First-principles data

## Si/Ti-terminated (131) surface of C54-type TiSi2 containing one Zn-on-Ti point defect 4.6 Å deep, cell edges a₀ < b₀ < c₀
rev-vdW-DF2 results
remark: this method missed its lab check on pure metals
energy to replace one titanium atom with zinc using the elemental solids as reservoirs: 3.12 eV

## Br substituted for one Ti atom 4.2 Å below the TiN(100) surface
rev-vdW-DF2 results
remark: this method missed its lab check on pure metals
ΔE for host + HBr(g) → host with Br replacing one Ti + ½ H2(g) + Ti(s): 9.84 eV

## single P-for-Si substitution 5.0 Å under the mixed Si–Ti termination of TiSi(210), unit-cell axes b < c < a
RPBE on rescaled rev-vdW-DF2 geometries results
remark: the same calculation in rev-vdW-DF2 missed its lab check on pure metals
formation energy of substitutional P at the Si site relative to PH3(g) − 3/2 H2(g) and Si(s): -0.29 eV